With r2SCAN meta-GGA, we obtain for BaCaAu2Bi2 (P-3m1) (on the lattice of BaCaAu2Sb2) (remark: without LO-TO splitting) a top zone-centre optical mode of 189 1/cm.
With r2SCAN meta-GGA, we obtain for BaFe2PAs (I4mm) (+1.5% uniaxial strain along [100]) a density of electronic states g(E) within roughly 0.2 eV on either side of the Fermi level of 0.548 states/eV per atom, a strain energy per atom of 1.933 meV atom⁻¹ and a σ (uniaxial, tension positive) of 2.207 GPa.
Calculations on Ga₃BN₂P₂ (P-4m2) with BEEF-vdW (remark: doubtful: the gap is so narrow that the bands may be inverted) yield a hole effective mass (harmonic mean over directions) of 0.218 m_e.
With HISS+SOC, we obtain for Al₂ZnGeO₆ (R3) a cell volume per atom of 9 A^3/atom.
Calculations on YScAl2N4 (C2/m) with r2SCAN meta-GGA yield a lowest optical phonon frequency at Γ (imaginary shown as negative) of 183.9 1/cm, an average high-frequency dielectric constant of 7.150 and a n∞ (orientational average) of 2.674.
Calculations on Mg4Cu4AsP3 (I4mm) with DFT (PBEsol) yield a cell volume per atom of 15 A^3/atom.
Calculations on CaAl₂SeTe₃ (P1) with HSE06 hybrid DFT (remark: doubtful: the cells may differ in a second way, such as a distortion that only some of them made, so their differences needn't come from the stated change) yield a computed minimum direct band gap of 3.570 eV.
With HSE06 hybrid DFT, we obtain for CaGe₃S₄ (Pm) a computed band gap Eg of 1.1 eV.